Computed values

Crystal; Space group; Functional; Mean density of states in a window of roughly ±0.2 eV centred on EF [states/eV per atom]
WNb2Mo5; I4/mmm; BEEF-vdW; 0.507